Simulation summary

Crystal	System	Method	Remark	Result
GaSb (F-43m) with Sn on 3.12% of the Sb sites (5.5×10²⁰ cm⁻³)	periodic array of neutral dopants, at the undoped r2SCAN+rVV10 lattice, no spin-orbit coupling	LAK on r2SCAN geometries	not checked against measurements	Fermi level below the valence band edge (undoped host with as many holes in jellium) 0.254 eV
Na-doped ZnSe (F-43m, 6.25% of Zn sites substituted, 1.4×10²¹ cm⁻³)	periodic array of neutral dopants, at the undoped r2SCAN lattice, no spin-orbit coupling	HSE06 on r2SCAN geometries	not checked against measurements	Fermi level below the valence band edge (undoped host with as many holes in jellium) 0.238 eV
2H-MoS2 (P63/mmc) with Ta on 3.12% of the Mo sites (5.8×10²⁰ cm⁻³)	bulk layered crystal, periodic array of neutral dopants, at the undoped r2SCAN+rVV10 lattice, no spin-orbit coupling	HSE06 on r2SCAN+rVV10 geometries	not checked against measurements	Fermi level below the valence band edge (undoped host with as many holes in rigid bands) 0.343 eV; density of states at the Fermi level (undoped host with as many holes in rigid bands) 2.7e+21 per eV per cm³
Cd-doped GaSb (F-43m, 5.5×10²⁰ cm⁻³, 3.12% of Ga sites substituted)	periodic array of neutral dopants, at the undoped r2SCAN+rVV10 lattice, no spin-orbit coupling	LAK on r2SCAN geometries	not checked against measurements	Fermi level below the valence band edge (undoped host with as many holes in jellium) 0.254 eV
R3m γ-InSe with 3.12% As_Se (As concentration 5.3×10²⁰ cm⁻³)	bulk layered crystal, periodic array of neutral dopants, site beside 3 In (in its layer's lower half, along z), at the undoped r2SCAN+rVV10 lattice, site symmetry 3m, no spin-orbit coupling	r2SCAN on r2SCAN+rVV10 geometries	not checked against measurements; another form is close in energy, and other methods may prefer it	Fermi level below the valence band edge (undoped host with as many holes in rigid bands) 0.312 eV; density of states at the Fermi level (undoped host with as many holes in rigid bands) 2.9e+21 per eV per cm³
GaAlAs2 (P-4m2) with Si on 3.12% of the As sites (6.8×10²⁰ cm⁻³)	ordered alloy, periodic array of neutral dopants, at the undoped r2SCAN lattice, no spin-orbit coupling	r²SCAN	not checked against measurements	Fermi level below the valence band edge (undoped host with as many holes in rigid bands) 0.186 eV; density of states at the Fermi level (undoped host with as many holes in rigid bands) 5.9e+21 per eV per cm³
ZnTe (F-43m) with Li on 3.12% of the Zn sites (5.6×10²⁰ cm⁻³)	periodic array of neutral dopants, at the undoped r2SCAN+rVV10 lattice, no spin-orbit coupling	r²SCAN	not checked against measurements	Fermi level below the valence band edge 0.154 eV; Fermi level below the conduction band edge 2.042 eV